Within vdW-DF-C09, the orthorhombic Ta$_{4}$TiC$_{5}$ (0 1 0) surface (Immm, orthorhombic) (8.8 Å thick) (remark: doubtful: it includes the strain energy of another functional's geometry) is found to have a surface energy σ of 2.15 J/m^2. A $\mathrm{Re_{V}}$ center in zircon-type BiVO$_{4}$ (1-in-6 replacement) was studied in HSE06, where its calculated maximum bandgap in the neighbourhood of the Fermi energy equals 1.902 eV, its calculated occupied-unoccupied gap equals 1.311 eV, its M$_{tot}$ per cell equals 2 μB and its max. atomic spin moment m$_{s}$ equals 1.438 μB. the trigonal SrLaPt$_{2}$P$_{2}$ (11$\bar{2}$0) surface (P$\bar{3}$m1, trigonal) (8.3 Å thick) was studied in HSE06 (remark: doubtful: it includes the strain energy of another functional's geometry), where its surface energy σ equals 1.21 J/m^2. A neutral S vacancy in SnGe2STe2 (P3m1) (24-atom cell) was studied in LDA, where its M$_{tot}$ per cell equals 0.006 μB and its max. atomic spin moment m$_{s}$ equals 0.001 μB. Within PBEsol, a neutral $\mathrm{V_{Cd}}$ center in tetragonal ordered Cd$_{0.5}$Hg$_{0.5}$Se (I$\bar{4}$2d, tetragonal) (32 atoms per supercell, pure elements as reference) is found to have an E$_{form}$ of 2.86 eV. Within r2SCAN, the orthorhombic MgVO$_{3}$ (0 1 0) surface (Cmcm, orthorhombic) (15.2 Å thick) is found to have a max. atomic spin moment m$_{s}$ of 0.801 μB. Within r2SCAN+D3(BJ), Sb substituting for Se (site 1 of 9) in Hf5Se9Te (P3m1) (1 in 27) is found to have an energy of substitution of 2.98 eV. Within PET-OMAD-S (machine-learned potential), a $\mathrm{Hg_{Ga}}$ center in cubic ZrCu$_{2}$Ga (Fm$\bar{3}$m, cubic) (1-in-8 replacement) is found to have an energy of substitution of 0.46 eV. monoclinic LuSeO$_{3}$F (P2$_{1}$/m, monoclinic) was studied in PBEsol, where its enthalpy of formation equals -2.40 eV/atom. the tetragonal BaMg$_{2}$Ge$_{2}$ (1 0 0) surface (I4/mmm, tetragonal) (9.2 Å thick) was studied in PBEsol, where its surface energy σ equals 0.89 J/m^2. monoclinic Cu$_{2}$HfS$_{3}$ (P2$_{1}$/m, monoclinic) was studied in vdW-DF3-opt1, where its harmonic average of the effective mass of holes over crystal directions equals 0.511 m_e. tetragonal IrRh$_{2}$Co$_{4}$Ni (I4/mmm, tetragonal) was studied in PBEsol, where its enthalpy of formation equals 0.05 eV/atom. Within LDA, a (100) film of Fe$_{2}$Pt$_{2}$Ni$_{5}$ (about 12 Å thick, orientation given in the ordered crystal's axes, with cobalt in place of the outermost nickel) is found to have a N(E) within ~0.2 eV of E$_{F}$ of 1.106 states/eV per atom, a spin polarisation of the electronic states near the Fermi level of -63.26 % and a max. atomic spin moment m$_{s}$ of 2.677 μB. Within PBEsol, the rhombohedral HgGaSbTe (11$\bar{2}$0) surface (R3m, rhombohedral) (8.9 Å thick) is found to have an ionisation energy of 4.81 eV. A neutral Ag vacancy (site 1 of 3) in AgCu2 (Cm) (36-atom cell) was studied in r2SCAN, where its N(E) within ~0.4 eV of E$_{F}$ equals 0.287 states/eV per atom. Within r2SCAN, a neutral $\mathrm{V_{As}}$ center (site 2 of 2) in orthorhombic Sn$_{4}$As$_{3}$S (Cmmm, orthorhombic) (simulation box of 32 atoms) is found to have a mean outward NN displacement Δr around the defect of -0.007 Å and a max. displacement of host atoms of 0.200 Å. monoclinic Sr$_{3}$RhC$_{3}$P$_{2}$N (Pm, monoclinic) was studied in r2SCAN, where its incompressibility equals 33 GPa. HfZr3Se6Te2 (Cm) was studied in HSE06+D3(BJ), where its calculated maximum bandgap in the neighbourhood of the Fermi energy equals 0.404 eV and its calculated occupied-unoccupied gap equals 0.404 eV. cubic ScPtPdIn (F$\bar{4}$3m, cubic) was studied in HISS+SOC, where its N(E) within ~0.2 eV of E$_{F}$ equals 0.363 states/eV per atom and its Fermi-surface average of v$_{F}$ equals 8.567 10⁵ m/s. Within PBEsol, a neutral $\mathrm{V_{Al}}$ center (10-fold site) in hexagonal BaFe$_{2}$Al$_{9}$ (P6/mmm, hexagonal) (simulation box of 24 atoms) is found to have a N(E) within ~0.4 eV of E$_{F}$ of 0.576 states/eV per atom. the orthorhombic BaMg$_{5}$Pt$_{2}$ (0 1 0) surface (Immm, orthorhombic) (4.1 Å thick) was studied in PBEsol (remark: doubtful), where its N(E) within ~0.2 eV of E$_{F}$ equals 0.542 states/eV per atom. A (100) film of Ti2WB2 (about 9 Å thick (on the ordered crystal's own axes), with Hf for the outermost Ti) was studied in optB86b-vdW, where its N(E) within ~0.2 eV of E$_{F}$ equals 0.591 states/eV per atom. A neutral $\mathrm{Mo_{i}}$ center in monoclinic NbMo$_{3}$S$_{7}$Se (Pm, monoclinic) (simulation box of 24 atoms) was studied in rVV10 (remark: doubtful: the cells may differ in a second way, such as a distortion that only some of them made, so their differences needn't come from the stated change), where its N(E) within ~0.4 eV of E$_{F}$ equals 0.289 states/eV per atom. The (100) surface of Hf2Ga2Al (Fdd2) (7.0 Å film) was studied in PBEsol, where its surface energy σ equals 1.88 J/m^2. Within PBEsol, the tetragonal ZrInTe (1 0 0) surface (I4/mmm, tetragonal) (8.0 Å thick) (remark: doubtful) is found to have a N(E) within ~0.2 eV of E$_{F}$ of 0.774 states/eV per atom. A $\mathrm{B_{Si}}$ center (site 2 of 3) in trigonal Hf$_{2}$WSi$_{3}$C$_{6}$ (P3m1, trigonal) (1-in-9 replacement) was studied in N12, where its N(E) within ~0.4 eV of E$_{F}$ equals 0.231 states/eV per atom. Within r2SCAN, the trigonal In$_{2}$Se (10$\bar{1}$1) surface (P$\bar{3}$m1, trigonal) (8.9 Å thick) is found to have a N(E) within ~0.2 eV of E$_{F}$ of 0.350 states/eV per atom. Within rev-vdW-DF2, a (100) film of SrInN (about 10 Å thick, orientation given in the ordered crystal's axes, with lithium in place of the outermost indium) is found to have a N(E) within ~0.2 eV of E$_{F}$ of 0.635 states/eV per atom. A neutral $\mathrm{V_{Sr}}$ center in tetragonal SrMg$_{2}$Rh$_{2}$ (P4/mbm, tetragonal) (simulation box of 30 atoms) was studied in r2SCAN, where its N(E) within ~0.4 eV of E$_{F}$ equals 0.661 states/eV per atom. the tetragonal Mg$_{4}$CuO$_{5}$ (1 1 0) surface (I4/mmm, tetragonal) (8.4 Å thick) was studied in r2SCAN+D4, where its net spin moment equals 0.10 μ_B/atom. A neutral Ga vacancy in B2 RhGa (Pm-3m) (32-atom cell, Rh-rich) was studied in PET-MAD-S 1.6 (machine-learned potential), where its E$_{form}$ equals -0.41 eV. A $\mathrm{Ti_{Ru}}$ center in orthorhombic RuB$_{2}$ (1-in-8 replacement) was studied in PBEsol, where its energy of substitution equals -0.87 eV.